Simulation summary

gaseous Fe(O2CH)2, name: bis(formato)iron by ωB97M-V//ωB97X-D3(BJ) -> Fe 3d contribution to the orbital occupied by the extra electron in the rearranged anion 52 %, Fe 4s contribution to the orbital occupied by the extra electron in the rearranged anion 44 %, ⟨r²⟩^(1/2) of the extra electron's orbital in the rearranged anion 1.5 Å